DFT results

Crystal & Case & Method & Remark & Shortest Ga–Cl bond length [angstrom] & Longest Ga-Cl bond distance [angstrom] & Bond length between adsorbate Ga and surface O [angstrom] & Perpendicular height above the outermost heavy atom of the adsorbate-free substrate [angstrom] \\
\hline
a-InGaZnO$_{4}$ with OH coverage of 6.9 nm⁻² & Ga atom (bonded to 3 Cl, and to O of the surface) of intact adsorbed GaCl3, at a coverage of 0.86/nm² & r2SCAN+rVV10 & one small patch, and a learned potential made the glass; the surface is metastable, as it has a lower form; at best metastable, as a reacted form is lower & 2.13 & 2.19 & 1.89 & 1.3 \\